DFT results

[r²SCAN] (100)-oriented tetragonal AlGaO₆Te surface (space group No. 113), film thickness 9.1 Å: specific surface energy = 1.5 J m⁻²
[RPBE] GaAl (space group R-3m), (10-10) surface, 6.7 Å film (remark: doubtful: it includes the strain energy of another functional's geometry): specific surface energy = 0.5 J m⁻²
[GGA-PBEsol] mohite (dicopper tin trisulfide), (010)-oriented surface, film thickness 11.4 Å: specific surface energy = 0.5 J m⁻²
[WC] (110)-oriented cubic GePtZr surface (space group No. 216), film thickness 4.3 Å (remark: doubtful: it includes the strain energy of another functional's geometry): specific surface energy = 2.0 J m⁻²
[GGA-PBE] (101̄1)-oriented hexagonal GST124 surface, film thickness 7.5 Å: specific surface energy = 0.2 J m⁻²
[GGA-PBE] (110)-oriented orthorhombic Br₂Cs₂I₄Sn surface (space group No. 44), film thickness 20.6 Å: specific surface energy = 0.0 J m⁻²
[GGA-PBE] (100)-oriented tetragonal LaRhSi₃ surface (space group No. 107), film thickness 6.4 Å (remark: doubtful: it includes the strain energy of another functional's geometry): specific surface energy = 1.1 J m⁻²
[r²SCAN] brookite (titanium dioxide), (010)-oriented surface, film thickness 13.8 Å (remark: doubtful: it includes the strain energy of another functional's geometry): specific surface energy = 1.2 J m⁻² [measured: TiO2 (brookite, Pbca): mean surface energy = 1 J/m² (calorimetry)]
[GGA-PBE] (100)-oriented tetragonal O₄SiSn surface (space group No. 82), film thickness 5.3 Å: specific surface energy = 0.6 J m⁻²
[PET-OMAD-S (machine-learned potential)] (100)-oriented orthorhombic AlIn₄P₅ surface (space group No. 44), film thickness 6.2 Å: specific surface energy = 0.8 J m⁻²
[LDA] (112̄0)-oriented trigonal C₂Si surface (space group No. 156), film thickness 7.4 Å (remark: doubtful: it includes the strain energy of another functional's geometry): specific surface energy = 2.6 J m⁻²
[SevenNet-l3i5 (machine-learned potential)] (001)-oriented pseudobrookite magnesium dititanate surface, film thickness 5.0 Å: specific surface energy = 1.1 J m⁻²
[PBE+D3(BJ)] (010)-oriented monoclinic Ga₂InN₃ surface (space group No. 8), film thickness 10.0 Å (remark: doubtful: it includes the strain energy of another functional's geometry): specific surface energy = 1.8 J m⁻²
[GGA-PBEsol] (001)-oriented β-ytterbium surface, film thickness 10.7 Å (remark: doubtful: it includes the strain energy of another functional's geometry): specific surface energy = 0.6 J m⁻²
[GGA-PBEsol] NiCu2 (space group Immm), (100) surface, 5.0 Å film: specific surface energy = 2.2 J m⁻²
[GGA-PBEsol] InAu2Bi (space group P-6m2), (11-20) surface, 6.6 Å film: specific surface energy = 0.7 J m⁻²
[GGA-PBEsol] (110)-oriented half-Heusler GePtTi surface, film thickness 10.5 Å: specific surface energy = 2.2 J m⁻²
[PET-MAD-S 1.6 (machine-learned potential)] tetragonal SnS₂ (tin disulfide) (space group No. 122), (110)-oriented surface, film thickness 13.6 Å: specific surface energy = 0.6 J m⁻²
[GGA-PBE] CuAl4 (space group C2/m), (001) surface, 5.9 Å film: specific surface energy = 1.0 J m⁻²
[GGA-PBEsol] (100)-oriented orthorhombic HgS₂SeZn₂ surface (space group No. 44), film thickness 7.9 Å: specific surface energy = 0.4 J m⁻²
[GGA-PBEsol] Li2Mg (space group Cmcm), (100) surface, 4.9 Å film (remark: doubtful: it includes the strain energy of another functional's geometry): specific surface energy = 0.5 J m⁻²
[SevenNet-l3i5 (machine-learned potential)] (110)-oriented orthorhombic CoNiRu₂ surface (space group No. 47), film thickness 8.4 Å: specific surface energy = 2.1 J m⁻²
[r²SCAN+SOC] RuPb2 (space group P42/mnm), (100) surface, 6.7 Å film (remark: doubtful: it includes the strain energy of another functional's geometry): specific surface energy = 0.9 J m⁻²
[LDA (VWN)] TaNbTc2 (space group Fm-3m), (110) surface, 6.8 Å film (remark: doubtful: it includes the strain energy of another functional's geometry): specific surface energy = 3.3 J m⁻²
[AM05] (100)-oriented orthorhombic GaIn₂Sb₃ surface (space group No. 44), film thickness 4.5 Å (remark: doubtful: it includes the strain energy of another functional's geometry): specific surface energy = 0.4 J m⁻²
[r²SCAN+SOC] K4ZnCSe (space group R3m), (11-20) surface, 13.8 Å film (remark: doubtful: it includes the strain energy of another functional's geometry): specific surface energy = 0.3 J m⁻²
[r²SCAN+D4] Ga2AlAs3 (space group Imm2), (010) surface, 12.1 Å film (remark: doubtful: it includes the strain energy of another functional's geometry): specific surface energy = 0.8 J m⁻²
[SevenNet-l3i5 (machine-learned potential)] (001)-oriented monoclinic GeO₄Si surface (space group No. 14), film thickness 4.7 Å: specific surface energy = 0.7 J m⁻²
[vdW-DF-C09] TiMoN (space group I41md), (110) surface, 5.9 Å film (remark: doubtful: it includes the strain energy of another functional's geometry): specific surface energy = 3.3 J m⁻²
[SevenNet-0 (machine-learned potential)] (112̄0)-oriented trigonal Ga₃InP₄ surface (space group No. 156), film thickness 5.9 Å: specific surface energy = 0.6 J m⁻²
[GGA-PBEsol] (112̄0)-oriented trigonal BaO₆SbTa surface (space group No. 149), film thickness 8.1 Å: specific surface energy = 1.0 J m⁻²
[AM05] (100)-oriented monoclinic Mo₂Ta₂W surface (space group No. 12), film thickness 6.5 Å (remark: doubtful: it includes the strain energy of another functional's geometry): specific surface energy = 3.6 J m⁻²